Computed values

γ-phosphorus(V) nitride was studied in r2SCAN, where its shear modulus equals 129 GPa and its Young's modulus equals 299 GPa.
indium sulphide (Cmc2₁) was studied in r2SCAN+rVV10, where its shear modulus equals 16 GPa and its Young's modulus equals 42 GPa.
Within r2SCAN, Co2MnAl (Fm-3m) is found to have a shear modulus of 118 GPa and a Young's modulus of 295 GPa.
La₂NiHfO₆ (P2₁/c) was studied in r2SCAN+U, where its shear modulus equals 73 GPa and its Young's modulus equals 190 GPa.
Within r2SCAN, VCoAs (Pnma) is found to have a shear modulus of 107 GPa and a Young's modulus of 266 GPa.
Within r2SCAN, TiCoGe₂ (Pbam) is found to have a shear modulus of 86 GPa and a Young's modulus of 217 GPa.
CsOs12Si10As2 (P4/mmm) was studied in r2SCAN, where its shear modulus equals 78 GPa and its Young's modulus equals 194 GPa.
Zn4TeO7 (F-43m) was studied in r2SCAN, where its shear modulus equals 35 GPa and its Young's modulus equals 98 GPa.
tin niobate (R3) was studied in r2SCAN, where its shear modulus equals 15 GPa and its Young's modulus equals 40 GPa.
Within r2SCAN+rVV10, Al₃SbTe₃ (R3m) is found to have a shear modulus of 25 GPa and a Young's modulus of 62 GPa.
alpha-AgSO4 (C2/c) was studied in r2SCAN, where its shear modulus equals 21 GPa and its Young's modulus equals 52 GPa.
Within r2SCAN, Cu₂FeS₃ (Imm2) is found to have a shear modulus of 21 GPa and a Young's modulus of 59 GPa.